DFT results

GLLB-SC gives BeZn2Se2Te [P3m1] (+2.25% biaxial strain in the (10-10) plane, other dimensions held) a hole effective mass (harmonic mean over directions) of 0.323 m_0. r2SCAN gives InAl7As7P [Cm, No. 8] (at 6 gigapascals) a hole effective mass (harmonic mean over directions) of 0.324 m_0. PBEsol predicts that tungstic oxide [P-42_1m, No. 113] (remark: doubtful) has a hole effective mass (harmonic mean over directions) of 1.680 m_0. PBEsol gives LiSb3O4Br2 [Amm2, No. 38] a hole effective mass (harmonic mean over directions) of 0.791 m_0, a shear modulus (VRH average) of 28.76 GPa, a VRH-averaged elastic modulus E of 72.89 GPa, a ν_VRH of 0.267 and a longitudinal wave velocity of the polycrystalline aggregate of 3.960 km s⁻¹.